Simulation summary

Mg4Ir6PtAs6 (Im-3m, #229) / r²SCAN / magnetic moment: 0.00 Bohr magnetons per atom
Pt2AuSb2Te4 (P-3m1) / r2SCAN+rVV10 / bulk modulus: 63 GPa
Cs3Sr2Ta3O10 (I4/mmm, #139) / r2SCAN+rVV10 / ρ_calc: 4.90 g cm⁻³ / energy relative to the most stable decomposition products: 3 meV atom⁻¹ / cohesive energy Ec: 6.24 eV atom⁻¹ / DOS at EF: 0.15 per eV per atom
NaCuTe(110) slab (I41md, #109) / the study of adsorption in HSE06 (starting from r2SCAN's structures) / CO adsorption energy (HSE06): -0.51 eV
NiSnF6(01-12) slab (R-3, #148) / r²SCAN / intramolecular bond distance in adsorbed CO: 1.120 Å
Ni5AlGe3(10-10) slab (P63/mcm, #193), spin polarisation off / r²SCAN / WF: 4.78 eV
spinel magnesium gallate / HSE06 / computed minimum direct energy gap: 5.15 eV / ρ_calc: 5.22 g cm⁻³ / energy relative to the most stable decomposition products: 17 meV atom⁻¹ [measured: density = 5.317 g/cm³ (spinel, single crystal, X-ray density)]
IrCu2Zn(001) slab (P4/nmm, #129) / r²SCAN / surface energy per unit area: 1.60 J/m^2
Cr9Si2O15(CH3)2(BO3) (P3, #143) / r2SCAN+U+rVV10 / bulk modulus: 33 GPa
Ti3Ga2N2 (I4/mmm) / r²SCAN / modulus of elasticity in shear: 92 GPa / elastic modulus (E): 233 GPa
Ta2MoHg (P4/nmm, #129) / PBEsol / mean atomic volume: 17.8 Å3/atom
CsBa6HfRu4O18 (P3m1, #156) / r2SCAN+rVV10 / magnetic moment: 0.00 Bohr magnetons per atom